clean Si(100)-p(2×2) with buckled dimers, one impact of a neutral 25 eV Ne atom, perpendicular incidence, nominal impact point 0.1 Å from the topmost Si, incidence axis 0.10 Å from Si in the top layer and 1.82 Å from Si 1.4 Å below that layer, T$_{s}$ = 0 K
functional: r2SCAN molecular dynamics
remark: one trajectory, not a mean
minimum projectile–Si separation during the impact: 1.16 Å
max. recoil energy (target Si atoms): 20.45 eV